DFT results

The etch step (*N)3SiF + HF(g) + H2O(g) → (*N)2SiF2 + *NH + H2O(g) (HF breaking the Si-N back bond, with H2O as the proton's relay) on amorphous Si3N4 surface terminated with 4.3 NH2 and 4.3 NH per nm² (attack on the 1.74 Å bond of the Si with pre-reaction bonds to F (1.61 Å) and N (1.74, 1.74, 1.75 Å), in a cell of 1.16 nm²) was studied in HSE06-D3(BJ)//r²SCAN+rVV10 with a ωB97M-V cluster correction (remark: not checked against measurements; one patch of a glass that a learned potential made; one site of one small amorphous model; the surface is metastable, as it has a lower form), where its co-adsorption energy of both molecules before reaction (negative if bound) equals -1.45 eV.

Within r²SCAN, Ge on As's site at the As core of the Lomer edge dislocation in GaAs [F-43m] (Burgers vector 1/2⟨110⟩, line along ⟨110⟩, glide plane (001), core structure: 5/7 ring, one defect per 16.0 Å of line) (remark: this method missed its lab check in Si; the clean dislocation would itself be charged; includes the potential of a charged line, which depends on the cell; the crystal between the cell's cores is strongly sheared) is found to have a binding energy to the dislocation (positive if they attract, charge -1) of 0.74 eV.